Simulation summary

Q: What does HSE06@PBE give for cubic perovskite silver tantalate (at the lattice parameters of KTaO3)?
A: The calculated E_g^dir is 4.132 eV.